Q: What does r2SCAN+rVV10 give for a surface O atom (bonded to 3 Hf, and to Hf of the adsorbate; 1.2 Å below the adsorbate-free surface's top heavy atom) beside intact adsorbed HfCl4 on (-111)-oriented monoclinic HfO2 with a hydroxylated surface holding 2.3 terminal OH, 2.3 bridged OH and 2.3 H2O per square nanometre (adsorption density 0.76 nm⁻²) (remark: a bond of the surface opens)?
A: The length of the shortest oxygen–hafnium bond is 2.16 angstrom, the longest O–Hf bond length is 2.46 angstrom and the O–Hf bond length to the adsorbate is 2.11 angstrom.